Computed values

When the reaction Ni(CH2CHCH2)2* → Ni(CH2CHCH2)(CH2CHCH)* + H* on Al/Ni-terminated NiAl(110) precovered with 2.1 CH2CHCH2 per nm² (0.94 nm² cell) is calculated with harmonic transition-state theory on rev-vdW-DF2 (remark: this method missed its lab check on clean surfaces' barriers; any barrier to entering the layer is left out; may be too fast, as any rise to the separated fragments isn't counted), the log10(reaction probability per collision from the gas) at 300 °C, site blocking by the layer ignored is -2.5.
When the surface reaction NiCl(a) → Ni(a) + Cl(a) over Si-terminated NiSi2(111) precovered by Ni at 15.6 per nm² (1.15 nm² cell) is calculated with harmonic transition-state theory on r2SCAN+rVV10//rev-vdW-DF2 (remark: the same calculation in rev-vdW-DF2 missed its lab check on clean surfaces' barriers; the saddle has no imaginary mode on a rigid slab), the log10 k_fwd (s⁻¹) at 200 °C is 4.1, the log10 k_fwd (s⁻¹) at 300 °C is 5.6, the log10 k_fwd (s⁻¹) at 400 °C is 6.6 and the lg(k_rev/s⁻¹) at 300 °C, site-normalised, unit coverages is 11.5.
When a Cl atom (bonded to Nb; Cl-Nb 2.33 Å) of intact adsorbed NbCl5 on (-111)-oriented monoclinic HfO2 after surface hydroxylation (2.3 × 10¹⁴ terminal and 2.3 × 10¹⁴ bridging OH groups/cm²) (coverage 0.76 per nm²) is calculated with r2SCAN on r2SCAN+rVV10 geometries (remark: a bond of the surface opens), the ground-state Bader charge of Cl is -0.52 e, the Cl Bader charge (core-hole state, incl. hole charge) is 0.09 e and the ΔN_Bader of the adsorbate (core-hole state minus ground state, overestimates charge transfer) is 0.27.
We ran harmonic transition-state theory on RPBE//rev-vdW-DF2 on the reaction SiH3N(CH3)2* → N(CH3)2* + SiH3* on Si-terminated PtSi(011) (axes b < a < c) precovered with 15.8 Si per nm² (1.58 nm² cell) (remark: the surface itself rearranges; the search may have missed a lower arrangement of the layer; DFT didn't follow the whole path; may be too fast, as any rise to the separated fragments isn't counted) and found that its log10 k_fwd (s⁻¹) at 200 °C is 8.9, its log10 k_fwd (s⁻¹) at 300 °C is 9.5, its log10 k_fwd (s⁻¹) at 400 °C is 9.9 and its log10 of the reactive sticking coefficient at 300 °C is -10.0.